{"formula": "tetragonal RuCuBaAs2", "sg": "I-4m2", "case": "+2% uniaxial strain along [001]", "xc": "DFT (PBE)", "theoretical band gap [eV]": 0.00}
{"formula": "CaCd2ZnO4", "sg": "Pm", "case": "+2.4% shear strain between [010] and [001]", "xc": "AM05", "theoretical band gap [eV]": 0.65}
{"formula": "monoclinic ordered Sc0.6Ga0.4N", "sg": "C2/m", "case": "-1.5% biaxial strain in the (100) plane", "xc": "DFT (PBEsol)", "theoretical band gap [eV]": 0.67}
{"formula": "Se", "sg": "P3121", "case": "+1.5% uniaxial strain along [0001]", "experiment": "unstrained Se (hexagonal, P3121): band gap = 1.79 eV (polycrystal, 298 K, indirect, from fit to absorption edge, photovoltaic absorption edge)", "xc": "HSE06@PBE", "remark": "doubtful: the k-points may have missed a band edge, or a crossing of bands", "theoretical band gap [eV]": 0.85}
{"formula": "rhombohedral NiBrI", "sg": "R3m", "case": "+1.5% biaxial strain in the (0001) plane", "xc": "PBE+D3(BJ)", "theoretical band gap [eV]": 0.40}
{"formula": "rhombohedral ZnSiO3", "sg": "R32", "case": "+3.6% uniaxial strain along [0001]", "xc": "GW (G0W0@PBE)", "theoretical band gap [eV]": 4.86}
{"formula": "beta-KP2BiSe6", "xc": "HSE06@PBE", "theoretical band gap [eV]": 2.61}
{"formula": "Cd3Mg3SSe5", "sg": "P3m1", "xc": "hybrid DFT (HSE06)", "theoretical band gap [eV]": 2.34}
{"formula": "BaSrHf2O6", "sg": "Fm-3m", "case": "-3.6% biaxial strain in the (001) plane, other dimensions held", "xc": "DFT (r2SCAN)", "theoretical band gap [eV]": 4.28}
{"formula": "trigonal HgCd2SeTe2", "sg": "P3m1", "xc": "hybrid DFT (HSE06)", "theoretical band gap [eV]": 0.58}
{"formula": "hexagonal ReMoTe4", "sg": "P-6m2", "xc": "rSCAN", "theoretical band gap [eV]": 0.00}
{"formula": "Zn3InGaO6", "sg": "R3m", "case": "+3% uniaxial strain along [0001]", "experiment": "Zn3InGaO6 (amorphous): optical gap = 2.95 eV (298 K, nominal target composition, film Zn content differs, Tauc plot)", "xc": "DFT (LDA)", "theoretical band gap [eV]": 0.69}
{"formula": "Bi2Te2Se", "case": "2D slab", "xc": "DFT (PBEsol)", "theoretical band gap [eV]": 0.82}
{"formula": "tetragonal Ti2PbBaO6", "sg": "P4/mmm", "xc": "GW (G0W0@PBE)", "theoretical band gap [eV]": 3.05}
{"formula": "orthorhombic SnTiCa2O6", "sg": "Pmm2", "xc": "DFT (r2SCAN)", "theoretical band gap [eV]": 3.38}
{"formula": "rhombohedral ordered Ta0.5Nb0.5C", "sg": "R-3m", "xc": "optB88-vdW", "theoretical band gap [eV]": 0.00}